First-principles data

vdW-DF-C09 predicts that Sc3CuO (scandium copper oxide) in No. 221 has a DOS within ~0.2 eV of E_F of 0.994 states/eV per atom.

HSE predicts that ordered Al0.25In0.25Ga0.5OF in No. 38 has an average electron effective mass of 0.35 m_0.